rev-vdW-DF2 predicts that PtSnTaS$_6$ (P3m1, trigonal) (remark: without LO-TO splitting) has a maximum zone-center phonon frequency (no LO-TO splitting) of 361 cm-1.
PET-OMat-S (machine-learned potential) gives ordered Si$_{0.5}$Ge$_{0.125}$Sn$_{0.375}$ (Cm, monoclinic) (remark: without LO-TO splitting) a maximum zone-center phonon frequency (no LO-TO splitting) of 400 cm-1.
CHGNet 0.3.0 (machine-learned potential) predicts that Mg$_5$CoO$_6$ (P3m1, trigonal) (remark: without LO-TO splitting) has a maximum zone-center phonon frequency (no LO-TO splitting) of 549 cm-1.
MACE-MPA-0 (machine-learned potential) predicts that Sn$_2$Ni$_5$Ag (Pm, monoclinic) (remark: without LO-TO splitting) has a maximum zone-center phonon frequency (no LO-TO splitting) of 215 cm-1.